Calculated properties

compound  symmetry  functional  remark  result
Sn3SSe5  Cm  MACE-MPA-0+D3(BJ) (machine-learned potential)  -  bulk modulus K 28 GPa
Li2Mo6P3Cl3  Pm  PET-MAD-S 1.6+D3(BJ) (machine-learned potential)  without LO-TO splitting  ω_max(Γ) 404 cm^-1